When S on N's site in wurtzite GaN in P63mc (charge +1) is calculated with r2SCAN, the separation between the sulfur atom and each of its 3 nearest gallium atoms is 2.25 Å, the radial force constant kr between S and each of its 3 nearest Ga neighbours is 7.8 eV/Å², the S–Ga distance (4th nearest Ga atom) is 2.27 Å and the spring constant along the line from sulfur to the 4th closest gallium atom is 6.9 eV/Å².
We ran PBEsol on the point defect S_O in β-gallium sesquioxide in C2/m (neutral defect on the three-coordinate oxygen site bonded to two octahedral gallium atoms) and found that its shortest S–Ga interatomic distance is 2.18 Å, its S–Ga stretching force constant for the nearest Ga atom is 10.6 eV/Å², its 2nd to 3rd shortest S–Ga interatomic distance is 2.27 Å and its k_stretch(S–Ga) for the 2nd–3rd closest Ga atoms to S is 7.1 eV/Å².